| Crystal | System | Functional | Remark | Result |
|---|---|---|---|---|
| an extra Sb atom in amorphous Mo2C | relaxed from the largest voids, mean over sites | r2SCAN | this method missed its lab check; a learned potential made the glass; other atoms move most in some hops; single hops understate the barrier to diffusion | barrier of the easiest single hop 1.83 eV; solution energy at the easiest hop's saddle (against bulk Sb) 3.53 eV |
| K atom dissolved interstitially in amorphous Ru50Ti50 | seeded in the largest open-volume sites and relaxed, site-averaged | PBEsol on r2SCAN geometries | the same calculation in r2SCAN missed its lab check; a learned potential made the glass; the glass settled further at some sites; single hops understate the barrier to diffusion | barrier of the easiest single hop 1.04 eV |
| Bi atom dissolved interstitially in amorphous NbN | seeded in the largest open-volume sites and relaxed, site-averaged | PBEsol on r2SCAN geometries | the same calculation in r2SCAN missed its lab check; a learned potential made the glass; a lower path may be missing; the glass settled further at some sites; other atoms move most in some hops; single hops understate the barrier to diffusion | barrier of the easiest single hop 3.06 eV; solution energy at the easiest hop's saddle (against bulk Bi) 5.28 eV |
| Ga atom dissolved interstitially in amorphous Ta50N32O18 | seeded in the largest open-volume sites and relaxed, site-averaged | PBEsol on r2SCAN geometries | the same calculation in r2SCAN missed its lab check; a learned potential made the glass; a lower path may be missing; single hops understate the barrier to diffusion | barrier of the easiest single hop 1.56 eV; solution energy at the easiest hop's saddle (against bulk Ga) 2.16 eV |
| W atom dissolved interstitially in amorphous Mo2C | seeded in the largest open-volume sites and relaxed, site-averaged | RPBE on r2SCAN geometries | the same calculation in r2SCAN missed its lab check; a learned potential made the glass; other atoms move most in some hops; some hops end in hardly any well; single hops understate the barrier to diffusion | barrier of the easiest single hop 2.25 eV; solution energy at the easiest hop's saddle (against bulk W) 3.56 eV |
| B atom dissolved interstitially in amorphous Ta40W35Si25 | seeded in the largest open-volume sites and relaxed, site-averaged | PBEsol on r2SCAN geometries | the same calculation in r2SCAN missed its lab check; a learned potential made the glass; the glass settled further at some sites; single hops understate the barrier to diffusion | barrier of the easiest single hop 0.94 eV; solution energy at the easiest hop's saddle (against bulk B) 0.32 eV |
| Ag atom dissolved interstitially in amorphous Ru46W28N26 | seeded in the largest open-volume sites and relaxed, site-averaged | PBEsol on r2SCAN geometries | the same calculation in r2SCAN missed its lab check; a learned potential made the glass; the glass settled further at some sites; single hops understate the barrier to diffusion | barrier of the easiest single hop 2.01 eV; solution energy at the easiest hop's saddle (against bulk Ag) 3.05 eV |
| Ga atom dissolved interstitially in amorphous TiSi | seeded in the largest open-volume sites and relaxed, site-averaged | PBEsol on r2SCAN geometries | the same calculation in r2SCAN missed its lab check; a learned potential made the glass; single hops understate the barrier to diffusion | barrier of the easiest single hop 0.98 eV; solution energy at the easiest hop's saddle (against bulk Ga) 1.52 eV |
| Pd atom dissolved interstitially in amorphous TiB2 | seeded in the largest open-volume sites and relaxed, site-averaged | r2SCAN | this method missed its lab check; a learned potential made the glass; the glass settled further at some sites; single hops understate the barrier to diffusion | barrier of the easiest single hop 1.62 eV |